Simulation summary

1. L12 TaRh₃: LDA near-Fermi-level density of states (DOS, window half-width ≈ 0.2 eV) 0.518 states/eV per atom, average vF 5.456 10⁵ m/s
2. NbPI in P3m1: LDA near-Fermi-level density of states (DOS, window half-width ≈ 0.2 eV) 1.009 states/eV per atom, average vF 2.986 10⁵ m/s
3. HfWN in Cm, +2.25% shear strain between [100] and [001]: PBE near-Fermi-level density of states (DOS, window half-width ≈ 0.2 eV) 0.335 states/eV per atom, strain energy Es 3.374 meV/atom, shear stress 3.508 GPa
4. Ni3Si in Pm-3m: PBEsol (remark: doubtful) near-Fermi-level density of states (DOS, window half-width ≈ 0.2 eV) 0.476 states/eV per atom
5. ZrNb₃Si₂Ge₂ in Pmm2: optB88-vdW near-Fermi-level density of states (DOS, window half-width ≈ 0.2 eV) 0.509 states/eV per atom
6. ThCr2Si2-type BaCo2As2 in I4/mmm: LDA near-Fermi-level density of states (DOS, window half-width ≈ 0.2 eV) 0.979 states/eV per atom, maximum site-projected spin moment 0.000 μB
7. KCaWNbO₆ in F4̄3m: PBEsol near-Fermi-level density of states (DOS, window half-width ≈ 0.2 eV) 0.233 states/eV per atom
8. Fe₂Ni in I4/mmm: PW91 near-Fermi-level density of states (DOS, window half-width ≈ 0.2 eV) 0.796 states/eV per atom, average vF 3.652 10⁵ m/s, DOS spin polarization near EF -57.94 %, maximum site-projected spin moment 2.627 μB
9. Hf₃InN₄ in Pm3̄m: WC near-Fermi-level density of states (DOS, window half-width ≈ 0.2 eV) 0.312 states/eV per atom
10. W₂MoN₃ in P6̄m2, -1% uniaxial strain along [1-100]: LAK near-Fermi-level density of states (DOS, window half-width ≈ 0.2 eV) 0.531 states/eV per atom
11. HfW₂MoN₄ in P3̄m1, +2.4% biaxial strain in the (11-20) plane: PBE near-Fermi-level density of states (DOS, window half-width ≈ 0.2 eV) 0.380 states/eV per atom
12. PtRu₃GeSi₃ in Pm: PBE near-Fermi-level density of states (DOS, window half-width ≈ 0.2 eV) 0.497 states/eV per atom
13. AgIn in P6̄m2: LDA near-Fermi-level density of states (DOS, window half-width ≈ 0.2 eV) 0.271 states/eV per atom, average vF 11.35 10⁵ m/s
14. CoNiSi₄ in P4/mmm: r2SCAN near-Fermi-level density of states (DOS, window half-width ≈ 0.2 eV) 0.175 states/eV per atom
15. CaAu₂Si₂ in I4/mmm, at 6 GPa: r2SCAN near-Fermi-level density of states (DOS, window half-width ≈ 0.2 eV) 0.239 states/eV per atom
16. CsCl-type NiAl, on the lattice of NiGa: PBE+rVV10L near-Fermi-level density of states (DOS, window half-width ≈ 0.2 eV) 0.432 states/eV per atom, average vF 6.860 10⁵ m/s, maximum site-projected spin moment 0.000 μB